Y3Co2Ga3 [Cmcm] was studied in r2SCAN, where its DOS at EF equals 0.53 per eV per atom.

Ba₂CoRhO₆ [I4/mmm] was studied in r2SCAN+U, where its DOS at EF equals 0.27 per eV per atom.

YSc₃Ru₂ [P4/mmm] was studied in r2SCAN, where its DOS at EF equals 0.73 per eV per atom.

Within r2SCAN, Sc₄MgRhCu₂ [R3̄m] is found to have a DOS at EF of 0.72 per eV per atom.

Within r2SCAN+rVV10, Ba₂AuTe₂F₂ [P4̄m2] is found to have a DOS at EF of 0.42 per eV per atom.

Within r2SCAN, MgTi2Ir3 [P4/mmm] is found to have a DOS at EF of 0.51 per eV per atom.

Y2Ti4Co3N3 [C2/c] was studied in r2SCAN, where its DOS at EF equals 0.65 per eV per atom.

Within r2SCAN, TaV2InC2 [P63/mmc] is found to have a DOS at EF of 0.47 per eV per atom.

NbPd5Pt6 [Immm] was studied in r2SCAN, where its DOS at EF equals 1.11 per eV per atom.

Within r2SCAN+rVV10, Cs₂CuCrSe₄ [Fddd] is found to have a DOS at EF of 0.51 per eV per atom.

Within r2SCAN+rVV10, Eu₂GaI [P2₁/m] is found to have a DOS at EF of 0.48 per eV per atom.

NaCuZrTeSe₂ [Cmcm] was studied in r2SCAN, where its DOS at EF equals 0.049 per eV per atom.